[DFT-r2SCAN] Cu2Al5 in R-3m, biaxially strained by -0.8% in the (0001) plane: atomic volume = 14.3 Å^3/atom
[r2SCAN+D3(BJ)] PtAgBr6 in C2/m: calculated band-gap energy = 0.00 eV
[DFT-PBEsol] Hg3ZnSe4 in Amm2, biaxially strained by +1.5% in the (100) plane: strain energy = 3.012 meV/atom, mean in-plane stress σ_∥ (positive = tensile) = 1.249 GPa
[PBEsol+DMFT] MnFe6Ni in Pmm2: calculated band-gap energy = 0.00 eV
[optB88-vdW] PdSe in R-3m, on the lattice of PtSe: electronic density of states near the Fermi level (within about 0.2 eV) = 0.624 states/eV per atom, avg. Fermi velocity v_F = 5.712 10⁵ m/s
[DFT-PBEsol] CdPb4Se2Te3 in C2/m, pressure: 1.5 GPa: atomic volume = 29.2 Å^3/atom
[SOGGA] ZnSiO3 ilmenite, [0001] axis strained uniaxially by +3.6% (remark: doubtful): hole conductivity effective mass (directional harmonic mean) = 1.735 m_e
[MACE-MPA-0 (machine-learned potential)] AlGa3Te6 in R-3 (remark: without LO-TO splitting): highest optical phonon frequency at Γ = 220 cm-1
[DFT-HSE06] ZrPdGe in P-6m2: aggregate compressional wave velocity V_P = 5.346 km/s, polycrystalline shear wave velocity = 2.839 km/s, θ_D from elastic constants = 367.0 K
[PET-OMat-S (machine-learned potential)] SnGe11 in C222, -0.5% biaxial strain in the (010) plane: atomic volume = 24.8 Å^3/atom
[MACE-MPA-0 (machine-learned potential)] NaCd2GaO4 in I-42m: E_f = -1.57 eV/atom
[SevenNet-l3i5 (machine-learned potential)] FeAuBi4 in P2/m (remark: without LO-TO splitting): highest optical phonon frequency at Γ = 199 cm-1
[DFT-PBEsol] Hg2SiTe4 in Aem2: E_f = -0.05 eV/atom
[DFT-PBEsol] VFeCoPd in Pmmm (remark: doubtful): lowest optical phonon frequency at Γ (imaginary shown as negative) = 122.3 cm-1
[DFT-r2SCAN] Hf4N3 in R-3m, biaxially strained by +1.5% in the (0001) plane: atomic volume = 13.4 Å^3/atom
[SevenNet-0 (machine-learned potential)] HgMnSeTe in P3m1: E_f = -0.19 eV/atom
[DFT-HSE06] PbGeO3 in Pmmn (remark: doubtful: it includes the strain energy of another functional's geometry): E_f = -1.22 eV/atom
[r2SCAN-L] TeS2 in P6_3/mmc (remark: doubtful: it includes the strain energy of another functional's geometry): ΔE relative to P212121 = 199.9 meV/atom
[AM05+U] BiCsSe2 in R-3m: calculated band-gap energy = 1.05 eV
[MS1] SrBi2O6 in P-31m, [11-20] axis strained uniaxially by +2%: threshold energy for strong absorption (10 per micrometer) = 2.535 eV, reflectivity R(λ = 589 nm) = 18.30 %, index of refraction n for 589 nm light = 2.482, extinction coefficient k at 589 nm = 0.166, index of refraction n for 193 nm light = 2.064, extinction coefficient k at 193 nm = 0.675
[PET-MAD-S 1.6 (machine-learned potential)] In7Zn5 in Pmm2: E_f = 0.09 eV/atom
[DFT-r2SCAN] Rh7Al in Fm-3m, -1.5% biaxial strain in the (001) plane: calculated band-gap energy = 0.00 eV
[SCAN+rVV10] rhombohedral KNbO3 in R3m (remark: doubtful): hole conductivity effective mass (directional harmonic mean) = 1.659 m_e
[DFT-HSE06] K2AgAuTe2 in C2/m: E_f = -0.72 eV/atom